Simulation summary

Q: What does DFT (LDA) give for ordered Hf0.4Ti0.6N (C2/m)?
A: The density of states within about 0.4 eV of the Fermi level is 0.396 states/eV per atom.

Q: What does r²SCAN+rVV10 give for Fe on the Mo site (next to 6 Te) in ordered MoS0.5Se0.5Te (P3m1) (site fraction 1/8)?
A: The substitution energy is 1.78 eV.

Task: estimate the DFT (r2SCAN) result for an isolated sheet of ordered NbS1.5Te0.5 (Pmn21) (1-layer slab) (remark: doubtful).
Answer: work function 5.88 eV

Q: What does HSE06@PBE give for RbBC7 (Amm2)?
A: The theoretical band gap is 0.67 eV.

Task: estimate the hybrid DFT (HSE06) result for the (11-20) facet of EuSrAsI (R3m) (d_slab = 4.5 Å).
Answer: electron affinity 2.13 eV

Q: What does DFT (LDA) give for neutral antisite S on the Mo sublattice in 2H-molybdenum disulfide (+1% biaxial (0001) strain, 24-atom supercell, Mo-rich conditions) (remark: doubtful: it includes the strain energy of another functional's geometry)?
A: The defect formation energy is 7.34 eV.

Q: What does SCAN give for a neutral Al vacancy (site 1 of 2) in defect chalcopyrite zinc aluminum selenide (calculated in a cell of 35 atoms)?
A: The net spin moment of the cell is 3 μB and the largest spin moment on one atom is 0.386 μB.

Task: estimate the DFT (PBEsol) result for the (100) facet of ZrSiTe (zirconium silicon telluride) (P4/nmm) (d_slab = 9.3 Å).
Answer: surface energy 1.57 J/m²

Q: What does DFT (PBEsol) give for neutral antisite Se on the S sublattice in ordered PbS0.25Se0.75 (P4/mmm) (32-atom supercell, elemental reference states)?
A: The defect formation energy is -0.04 eV.

Task: estimate the HSE03 result for the (11-20) facet of TlBiSe2 (thallium bismuth selenide) (R-3m) (d_slab = 8.6 Å).
Answer: theoretical smallest direct gap 1.798 eV

Task: estimate the hybrid DFT (HSE06) result for neutral antisite Ga on the Al sublattice in Al2InGa3N3P3 (P31m) (calculated in a cell of 36 atoms).
Answer: theoretical gap between filled and empty levels 0.000 eV

Q: What does DFT (PBE) give for the (11-20) surface of CuInO2 (R3m) (7.0 Å film)?
A: The surface energy is 0.59 J/m².

As measured, TiO2 (phase not stated) has an electron affinity of 4.1 eV.
Q: What does DFT (PBE) give for the (100) facet of bronze-phase titanium dioxide (d_slab = 11.8 Å)?
A: The electron affinity is 4.69 eV.

Task: estimate the DFT (LDA) result for the (11-20) facet of PbSnO2 (R3m) (d_slab = 3.8 Å).
Answer: electron affinity 2.85 eV

Task: estimate the DFT (PBE) result for Hf on the Sc site in half-Heusler ScPtSb (F-43m) (site fraction 1/16) (remark: doubtful: it includes the strain energy of another functional's geometry).
Answer: substitution energy 1.35 eV

Q: What does DFT (r2SCAN) give for the (100) facet of Nb2C (diniobium carbide) (Pnma) (d_slab = 16.3 Å)?
A: The work function is 3.24 eV.